Calculations on the band of the symmetric C-H stretch of CH3 bonded to N (mixed with the C-H stretch of CH3 bonded to N; the lower in wavenumber of 2 such; 4 modes per cell) at the reacting site after the step N-H* + Hf(NMe2)4 → N-Hf(NMe2)3* + HNMe2 on a-Si₃N₄ surface model with NH₂ and NH terminations (areal densities of 4.3 and 4.3 nm⁻², respectively) (cell covering 1.2 square nanometres) with r2SCAN+rVV10 (remark: such values missed their lab check in r2SCAN+rVV10; one small patch, and a learned potential made the glass; the product may have lower forms) yield a lower end of the band's harmonic frequency range of 2906 cm^-1 and a highest harmonic normal-mode frequency within the band of 2925 cm^-1.

Calculations on interstitial boron (Bᵢ) diffusion in Al₃Nb (space group I4/mmm, tetragonal) with PBEsol on rescaled r2SCAN geometries (remark: not checked against measurements) yield a 3D migration energy barrier Em without zero-point correction of 2.38 eV and a 3D diffusion barrier with r2SCAN zero-point correction of 2.33 eV.

Calculations on the V_Mo–Ar complex in Mo₃Si (space group Pm-3n, cubic) (V_Mo-trapped Ar, 10 Mo/4 Si coordination, V_Mo formation counted, referenced to Ar(g) and pure Mo) with PBEsol on rescaled r2SCAN geometries (remark: not checked against measurements) yield a solution energy without ZPE correction of 8.52 eV and a zero-point-corrected dissolution energy (zero-point term from r²SCAN) of 8.57 eV.

With HSE06 on r2SCAN geometries, we obtain for a Zn atom (neighbours O at 2.03, 2.09, 2.10 and 2.15 Å; H at 1.76 Å; nearest metal Zn at 2.79 Å; 1.76 Å from the defect) at interstitial H (charge -1; as H on metal; nearest metals Zn at 1.8 Å, In at 2.0 Å, In at 3.3 Å, In at 3.3 Å and In at 3.4 Å) in amorphous In-Zn oxide (In:Zn = 5:1) (remark: such values missed their lab check; a learned potential made the glass; usually not the lowest form at this charge) a nuclear quadrupole coupling constant C_Q of ⁶⁷Zn of 12.4 MHz and an EFG tensor asymmetry of 0.10.